* zircon-type ScAsO4 (I4_1/amd, tetragonal): r²SCAN r2SCAN work of adhesion to Ag(001) 0.26 J m⁻², r2SCAN interface energy with Ag(001) 1.43 J m⁻², wetting ratio with the silver (001) surface calculated using the r²SCAN meta-GGA 0.13